First-principles data

According to HSE06, the N_O–Li_i complex in baddeleyite-type HfO2 (charge +1, spin 1/2, on the O site with 3 Hf at a mean 2.08 Å, about C1 symmetry, nucleus: Hf with 6 O at 2.05 to 2.24 Å and 1 N at 2.14 Å, 2.14 Å from the atom with the most spin) (remark: this charge is never the stable one; the isotropic part lacks core polarization) has a ¹⁷⁷Hf Fermi contact hyperfine interaction of -12.2 MHz and a ¹⁷⁷Hf dipolar HFC A_dip (A∥ = A_iso + 2A_dip) of 1.59 MHz. At the PBEsol on HSE06 geometries level, the point defect Y_Zr in HfZrO4 [Pc, monoclinic] (polar orthorhombic phase, Hf and Zr in alternate (001) planes, charge 0, spin 1/2, about C1 symmetry, nucleus: Hf with 7 O at 2.09 to 2.24 Å, 2.11 Å from the atom with the most spin) (remark: a lower, rearranged state exists; the isotropic part lacks core polarization) shows a ¹⁷⁷Hf Fermi contact hyperfine interaction of -13.9 MHz and a ¹⁷⁷Hf dipolar HFC A_dip (A∥ = A_iso + 2A_dip) of -0.37 MHz.